Ni2W(CN)8 (No. 140) by r²SCAN shifted to the HSE06 gap -> index of refraction at 589 nm for light polarized perpendicular to the c-axis 1.83, refractive index along the c axis at 589 nm 1.85
Y4Ir3Pd (No. 123) by r²SCAN -> NN Y–Ir separation 2.96 Å, NN Y–Pd separation 2.99 Å
Cs3FeBr5 (No. 140) by r²SCAN+U+rVV10 -> incompressibility 14 GPa
C11H9N5O (P21) by HSE06 -> computed smallest direct band-gap energy E_g,dir 4.19 eV, computed SOC-corrected band gap 3.96 eV
Cu4ZnIn (F-43m) by r²SCAN -> D(E_F) 0.40 per eV per atom
CsCrP2O2Se5 (No. 1) by r²SCAN+rVV10 -> effective electron mass at 7° to the [1−10] direction 1.4 m₀, effective electron mass at 13° to the [110] direction 5.2 m₀
Ba2Ir2Ga2B (No. 12) by r²SCAN -> electric field gradient (EFG) V_zz at barium nuclei -5.91 ×10²¹ V/m², Ba quadrupolar asymmetry parameter η_Q 0.01, absolute value of the nuclear quadrupole coupling constant of barium 33.7 MHz, highest nuclear quadrupole resonance frequency of barium 16.9 MHz, electric field gradient (EFG) V_zz at gallium nuclei 9.13 ×10²¹ V/m², Ga quadrupolar asymmetry parameter η_Q 0.89
NbNi4Ru (No. 216), 99Ru Mössbauer spectrum by r²SCAN -> isomer shift at Ru nuclei with respect to a metallic Ru absorber -0.16 mm/s, Ru Mössbauer quadrupole coupling constant e²qQ 0.00 mm/s
NbFe3B2 (No. 65) by r²SCAN -> absolute value of the nuclear quadrupole coupling constant of boron 0.602 MHz, highest nuclear quadrupole resonance frequency of boron 0.301 MHz
Ca3Pt8Ga (No. 160) by r²SCAN -> D(E_F) 0.43 per eV per atom
BaSrAsCl (No. 160) by r²SCAN+rVV10 -> NN Sr–As separation 3.08 Å, NN Ba–As separation 3.19 Å, NN Sr–Cl separation 3.25 Å
CsRb2K3Cl6 (C2/m) by r²SCAN+rVV10 -> electron density-of-states effective mass 0.44 m₀, effective density of states at the conduction band edge at 300 K 7.3e+18 per cm³, energy distance from the lowest conduction band to the next 0.74 eV, hole effective mass 4.7 m₀, density of states effective mass of holes 7.4 m₀, valence-band effective DOS at 300 K 5e+20 per cm³
Rb4AmF10 (C2/m) by r²SCAN shifted to the HSE06 gap -> refractive index for 589 nm light polarised at an angle of 8° to the a-axis 1.56, refractive index at 589 nm for light polarized nearly perpendicular to the ab plane 1.57, refractive index along the b axis at 589 nm 1.65
Tl(H2)(SH) (No. 26) by r²SCAN+rVV10 shifted to the HSE06 gap -> index of refraction for a-polarized light (589 nm) 2.36, refractive index along the b axis at 589 nm 2.11, refractive index along the c axis at 589 nm 2.27
AgAu6Zn5 (No. 65) by r²SCAN -> unscreened Drude plasma frequency ħω_p 8.44 eV, minimum unscreened plasma energy over polarizations 8.01 eV, plasmonic quality factor −ε_1/ε_2 at 633 nm 2.3, solar absorptance α_s (opaque) 17 %, T_vis of a 10 nm film 36 %, hyperbolic window width 0.00 eV
AgScTe2 (No. 10) by r²SCAN+rVV10 -> valence-band separation E_v1 − E_v2 0.00 eV
AlHf4N2S (P-6m2) by r²SCAN -> plasma energy ħω_p 4.19 eV, root-mean-square Fermi velocity 5.66 ×10⁵ m/s, ρ_0λ product 16.4 ×10⁻¹⁶ Ω m², plasma frequency along the direction where it is lowest 2.84 eV, ħω_p (max) 4.72 eV, ρ × λ (best axis) 13.2 ×10⁻¹⁶ Ω m²
CaCu2Si (P63/mmc) by r²SCAN -> ΔH_f -0.34 eV per atom
C14H9Cl2NO5 (No. 2) by r²SCAN+rVV10 -> electric field gradient (EFG) V_zz at nitrogen nuclei -2.19 ×10²¹ V/m², N quadrupolar asymmetry parameter η_Q 0.25, absolute value of the nuclear quadrupole coupling constant of nitrogen 1.08 MHz, highest nuclear quadrupole resonance frequency of nitrogen 0.881 MHz
CsCoOsP2 (No. 119) by r²SCAN -> absorptive part of the interband relative permittivity at 0.5 eV 5.0, absorptive part of the interband relative permittivity at 0.75 eV 4.1, absorptive part of the interband relative permittivity at 1 eV 5.1, absorptive part of the interband relative permittivity at 1.25 eV 7.2, absorptive part of the interband relative permittivity at 1.5 eV 8.9, absorptive part of the interband relative permittivity at 2 eV 13
Sr3Pt4Al4 (No. 63) by r²SCAN -> total DOS at the Fermi energy calculated with SOC 0.43 per eV per atom
vacancy-ordered double perovskite Cs2TeI6 by r²SCAN -> r2SCAN band gap without spin-orbit coupling 1.48 eV [expt.: band gap = 1.5 eV (indirect)]
CsTaOCl4 (No. 5) by r²SCAN+rVV10 -> effective mass of electrons 2.50 m₀
ZrRh3Al2 (No. 123) by r²SCAN -> reflectance at 450 nm 46 %, reflectance at 550 nm 54 %, reflectance at 633 nm 55 %, reflectance at 650 nm 55 %